At the r²SCAN+rVV10 level, a neutral Vac_Ru center in Sr₂RuCoO₆ (space group C2/m) (40-atom cell) shows a density of states within about 0.4 eV of the Fermi level of 0.293 states/eV per atom, a spin polarisation near the Fermi level of 60.52 %, a net spin moment of the cell of 20 μB and a largest spin moment on one atom of 2.238 μB.